SnSiO4 (space group P-3m1) was studied in GGA-PBE, where its V/N equals 22.3 A^3/atom.